(CH$_{3}$)$_{3}$CNH$_{2}$ adsorbed on Ru(0001) precovered with 1.3 hfac per nm², 1.59 nm² cell, hfac: hexafluoroacetylacetonate by rev-vdW-DF2 (remark: this method missed its lab check on clean surfaces) => adsorption energy (negative values indicate binding) -2.07 eV
Rh(hfac)(CO)2 adsorbed on Rh(111) precovered with 5.7 CO per nm², 1.57 nm² cell, hfac: hexafluoroacetylacetonate by RPBE//rev-vdW-DF2 (remark: the same calculation in rev-vdW-DF2 missed its lab check on clean surfaces) => adsorption energy (negative values indicate binding) 1.52 eV, E$_{ads}$ − E$_{ads}$(clean surface), positive if weaker 1.93 eV
SiH3(NMe2) adsorbed on α-cristobalite SiO2(101) with 4.9 NH2 per nm², not dissociated, surface concentration 0.61E14 cm-2 by r²SCAN+rVV10 (remark: not checked against measurements; the surface is metastable, as it has a lower form) => E$_{ads}$ (negative for stable adsorption) -0.51 eV
Ir(hfac)(CO)2 adsorbed on Ir(111) precovered with 15.5 Zn per nm², 1.61 nm² cell, hfac: hexafluoroacetylacetonate by rev-vdW-DF2 (remark: this method missed its lab check on clean surfaces) => adsorption energy (negative values indicate binding) -1.10 eV
adsorbed Ni(CH$_{2}$CHCH$_{2}$)$_{2}$ on NiSi(111) (mixed Ni/Si termination, 2.6 Si/nm² preadsorbed), A = 1.16 nm² by RPBE//rev-vdW-DF2 (remark: the same calculation in rev-vdW-DF2 missed its lab check on clean surfaces) => adsorption energy (negative values indicate binding) -0.43 eV, E$_{ads}$ − E$_{ads}$(clean surface), positive if weaker 1.35 eV
ZrCp(NMe2)3 adsorbed on hydroxylated monoclinic ZrO2(-111), with 4.5 bridging OH per nm², not dissociated, surface concentration 0.75E14 cm-2 by ωB97M-V//r²SCAN+rVV10 (remark: not checked against measurements; partly dissociated, with a bond stretched by over 18%; a bond of the surface opens) => E$_{ads}$ (negative for stable adsorption) -2.02 eV
HCOOH adsorbed on Mo(110) precovered with 2.9 (CH3)3CN per nm², 1.75 nm² cell by RPBE//rev-vdW-DF2 (remark: the same calculation in rev-vdW-DF2 missed its lab check on clean surfaces) => adsorption energy (negative values indicate binding) 0.13 eV
Ru(EtCp)2 adsorbed on Al-terminated RuAl(100) precovered with 22.3 Ru per nm², 1.61 nm² cell by rev-vdW-DF2 (remark: this method missed its lab check on clean surfaces; an adsorbate's ring lies on the surface, and has nearly left its metal; it may split as it lands; the search may have missed a lower arrangement of the layer) => adsorption energy (negative values indicate binding) -5.35 eV